DFT results

At the HISS+SOC level, the (010) surface of SnGeBi2Se5 in Cm (8.7 Å film) shows a computed band gap of 0.6 eV. According to DFT-HSE06, the (11-20) surface of C40 TaSi2 in P6422 (7.9 Å film) has a work function of 4.3 eV. In experiments on TaSi2 (P6222), the work function is 4.71 eV (298 K). At the DFT-HSE06 level, a (100)-oriented surface of W3Ta in Immm, no. 71 (slab thickness = 9.5 Å) shows a computed band gap of 0.0 eV. At the DFT-PBEsol level, a (11-20)-oriented surface of WTa2N3 in P-6m2, no. 187 (slab thickness = 7.3 Å) shows a work function of 4.6 eV.